DFT results

Crystal & Case & Theory & Remark & Harmonic vibrational frequency (intensity-weighted average) [1/cm] \\
\hline
hydroxylated (101) face of α-cristobalite SiO$_{2}$ with 4.9 OH nm⁻² present as single silanols & band of the Si-O stretch of OH bonded to Si (mixed with the motion of the slab's own bonds; 2 modes per cell) at the reacting site before the step O-HfI3* + H → O-HfI2* + HI (earlier: HfI4 binds at O-H and loses I as HI), 1.6 nm² per periodic cell & DFT-PBEsol & such values missed their lab check in r2SCAN+rVV10 & 931 \\